| compound | space group | system | method | remark | result |
|---|---|---|---|---|---|
| H_i near the a-HfO2/a-In2O3 interface | - | site in a-HfO2 at 0.5 Å from interface no. 2, bound to 1 O in the +1 state and to 2 In in the -1 state, Fermi energy at the a-In2O3 valence band edge, vs. H2 molecules | HISS | one site in one model; its depth differs with its charge; not checked against measurements | formation energy (charge +1) -3.43 eV; formation energy (charge -1) 4.57 eV |
| SiO2 on Si0.75Ge0.25(110) strained to Si | - | Si dangling bond (backed by three Si, a centre of the Pb family) near the interface, 0.9 Å into the Si0.75Ge0.25 from interface 1, total charge 0, reaction: Si• + H2 → Si-H + H | r²SCAN+rVV10 | one path at one site in one model; the released atom ends up bonded, not free; the reactants have a lower arrangement; the products have a lower arrangement; the same calculation in HSE06 missed its lab check | reaction energy (final less initial state) 0.17 eV |
| gas-phase NH2⁺ formation via e⁻ + HfCl3(NH2) → HfCl3 + NH2⁺ + 2e⁻ | - | - | r²SCAN-D4//ωB97X-D3(BJ) | not checked against measurements | thermochemical threshold energy at 0 K 15.58 eV |
| I in place of one Cu atom 5.4 Å below the Cu(100) surface | - | - | BEEF-vdW on rescaled rev-vdW-DF2 geometries | the same calculation in rev-vdW-DF2 missed its lab check on pure metals | substitution energy (I taken from gaseous HI minus ½ H2, Cu returned to solid Cu) 2.28 eV |
| single Si vacancy in the near-interface region of Si3N4 on (001)-oriented Si | - | 1.1 Å into Si from interface 2, site bonded to 2 N and 2 Si | DFT-HSE06 | one site in one model; one charge is only metastable; includes a wider rearrangement of the stack; not converged with the cell's size; this method missed its lab check | transition level above valence band of amorphous Si3N4 (+1/0) 0.88 eV; transition level below conduction band of amorphous Si3N4 (+1/0) 3.56 eV |
| wurtzite-type GaN with magnesium substituted on 8.33% and titanium on 8.33% of the cation sites | - | zero external stress, random alloy modelled by one Ga40Mg4Ti4N48 SQS | HSE06 on r²SCAN+rVV10 geometries | this method missed its lab check | calculated band gap (counting any defect levels) 2.98 eV |
| surface step CH3CH(ads) → CH2CH(ads) + H(ads) on CsCl-structured RuSi(110) with mixed Ru/Si termination | - | - | harmonic transition-state theory on r²SCAN+rVV10//rev-vdW-DF2 | the same calculation in rev-vdW-DF2 missed its lab check on barriers | log10 of the forward rate constant in s⁻¹ (200 °C) 10.1; log10 of the forward rate constant in s⁻¹ (300 °C) 10.5; log10 of the forward rate constant in s⁻¹ (400 °C) 10.8; log10 of the backward rate constant in s⁻¹ (300 °C, per site at unit coverages) 8.0 |
| amorphous InGaZnO4 of low density (4.75 g/cm³) | - | Ga atom (bonded to 5 O; to 4 O without the defect; 3.59 Å from the defect) at interstitial H (charge -1; as H on metal; nearest metals In at 1.9 Å, In at 1.9 Å, Ga at 3.2 Å, Ga at 3.2 Å and Zn at 3.3 Å) | DFT-r2SCAN | such values missed their lab check; a learned potential made the glass; usually not the lowest form at this charge; includes a lasting rearrangement of the glass | quadrupole coupling C_Q of ⁷¹Ga 11.3 MHz; field-gradient asymmetry η 0.76 |
| gaseous Si(NMe2)2(OiPr) | - | name: bis(dimethylamido)(isopropoxo)silicon | ωB97M-V//ωB97X-D3(BJ) | not checked against measurements | vertical ionization energy 6.60 eV; adiabatic ionization energy 5.05 eV; vertical electron affinity 0.37 eV; adiabatic electron affinity 1.28 eV; anion vertical detachment energy 1.91 eV |
| MoOCl(ads) → MoCl(ads) + O(ads) on Si-terminated tetragonal MoSi2(112) | - | - | harmonic transition-state theory on RPBE//rev-vdW-DF2 | - | log10 of the forward rate constant in s⁻¹ (200 °C) 0.9; log10 of the forward rate constant in s⁻¹ (300 °C) 3.1; log10 of the forward rate constant in s⁻¹ (400 °C) 4.5; log10 of the backward rate constant in s⁻¹ (300 °C, per site at unit coverages) 2.7 |
| amorphous ZrO2 film on amorphous Al2O3 | - | O atom (bonded to 4 Al at 1.81 to 2.03 Å; 1.6 Å into the amorphous Al2O3 from the interface) in a stack | r²SCAN ΔSCF on HSE06 geometries | atoms' shifts narrowly missed their lab check; one small model of the interface; includes this model's interface dipole | core-level O 1s binding-energy shift (relative to the mean line inside the amorphous ZrO2) 1.02 eV |
| wurtzite GaN | - | Cu_Ga, net magnetization 2 μB (q = 0), 1 μB (q = -1) | DFT-HSE06 | such values missed their lab check | relaxation energy (charge 0, from the geometry of charge -1) 0.42 eV; Huang Rhys factor (charge 0, from the geometry of charge -1) 8.4; effective phonon energy (charge 0, along the 0/-1 configuration coordinate) 40 meV; relaxation energy (charge -1, from the geometry of charge 0) 0.45 eV; Huang Rhys factor (charge -1, from the geometry of charge 0) 8.8; effective phonon energy (charge -1, along the 0/-1 configuration coordinate) 42 meV |
| amorphous Si3N4 with 4.3 NH2 and 4.3 NH per nm² | - | reaction N-H* + Hf(NO3)4 → N-Hf(NO3)3* + HNO3 at a full inhibitor layer of acetylacetone (enol) (bound by Hacac + NH2* → C5H7O2* + NH3; 3.4 per nm²), 1.16 nm² cell, gas at 10 Pa | transition-state theory on optB88-vdW//r²SCAN+rVV10 | not checked against measurements; from a constrained structure, not a true saddle; its edge-sharing tetrahedra may be unusually reactive; one patch of a glass that a learned potential made; the final products' energy is unknown; the slab has a lower form; with estimated vibrations | log10 of the net rate per site in s⁻¹, ignoring competing reactions (150 °C) -49.5; log10 of the net rate per site in s⁻¹, ignoring competing reactions (250 °C) -38.5; log10 of the net rate per site in s⁻¹, ignoring competing reactions (350 °C) -32.8 |
| elementary step Ta(NH2)Br4(ad) → TaBr4(ad) + NH2(ad) on ε-TaN(10-11) terminated by N atoms | - | - | harmonic transition-state theory on optB88-vdW//rev-vdW-DF2 | the same calculation in rev-vdW-DF2 missed its lab check on barriers; only an estimate, as no saddle converged; a reactant or product has no intact minimum | log10 of the backward rate constant in s⁻¹ (300 °C, per site at unit coverages) -2.8 |
| Ru(0001)-(2×2) with 0.25 ML of O in hcp sites | - | Cl atom (bonded to 3 Ru of the surface) of reacted SiMe3Cl (split into C3H9Si (on O) and Cl (on Ru)), at a coverage of 0.99/nm² | r²SCAN on r²SCAN+rVV10 geometries | other products may be lower | Bader charge of Cl (ground state) -0.48 e; Bader charge of Cl (with the core hole, counting its charge) -0.03 e; adsorbate's gain of Bader electrons with the core hole (which overstates the charge transfer) 0.56 |
| zincblende GaAs | No. 216 | Va_Ga, charge -2, spin 1/2, about C3v symmetry, nucleus: Ga with 4 As at 2.45 to 2.48 Å, 2.45 Å from the atom with the most spin, mean of 3 alike | r²SCAN on HSE06 geometries | sensitive to the k-mesh | net spin on the atom (in its Voronoi cell) 0.014 electrons |